Computed values

Within GGA-PBEsol, the band of the Hf-O stretch of OH bonded to Hf (mixed with the Ti-O stretch of O bonded to C, Hf and Ti; Hf-O stretch of O bonded to Hf and Ti; 2 modes per cell) at the reacting site after the step Hf-O-H* + Ti(OMe)4 → Hf-O-Ti(OMe)3* + MeOH (earlier: HfCl4 binds at O-H and loses Cl as HCl, then H2O replaces the grafted group's Cl with OH, releasing HCl (three times)) on Q³ α-cristobalite SiO2(101) surface (4.9 SiOH nm⁻²) (1.6 nm² cell) (remark: not checked against measurements; the product may have lower forms; less sure, as it couples to atoms that were held; rough, from few k-points) is found to have an infrared intensity (per cell, summed over both in-plane directions) of 230 km/mol.
The band of the rock of NH2 bonded to Si (one mode per cell) at the reacting site after the step N-H* + SiMe3(NMe2) → N-SiMe3* + HNMe2 on β-Si3N4(10-10) with 4.5 NH2 and 4.5 NH per nm² (1.3 nm² cell) was studied in GGA-PBEsol (remark: not checked against measurements; the product may have lower forms; rough, from few k-points), where its infrared intensity (per cell, summed over both in-plane directions) equals 220 km/mol.
Within GGA-PBEsol, the band of the symmetric N-C stretch of CH3 bonded to N (the lower in wavenumber of 2 such; one mode per cell) at the reacting site after the step SiMe2(NMe2)2 → SiMe2(NMe2)* + NMe2* on Al2O3(0001) (α phase, bare surface) (1.4 nm² cell) (remark: not checked against measurements; other bonds also changed, which the equation doesn't show; the product may have lower forms; rough, from few k-points) is found to have an infrared intensity (per cell, summed over both in-plane directions) of 7.0 km/mol.
Within GGA-PBEsol, the band of the rock of SiH3 bonded to Si (2 modes per cell) at the reacting site after the step Si2H6(g) → Si2H5* + H* (at two neighbouring top atoms (bare Si and bare Si)) on otherwise hydrogen-covered silicon (111) face (1.2 nm² cell) (remark: not checked against measurements; the product may have lower forms; rough, from few k-points) is found to have an infrared intensity (per cell, summed over both in-plane directions) of 39 km/mol.
Within r2SCAN+rVV10, the band of the symmetric C-H stretch of CH3 bonded to three Ru (2 modes per cell) at the reacting site before the step AlMe2* → AlMe* + Me* (earlier: AlMe3 monomer dissociates at its bond to Me) on uncovered (0001) face of ruthenium (1.0 nm² cell) (remark: not checked against measurements; one Me had left the Al atom beforehand, which the equation doesn't show; other bonds also changed, which the equation doesn't show) is found to have an infrared intensity (per cell, field normal to the surface) of 0.4 km/mol.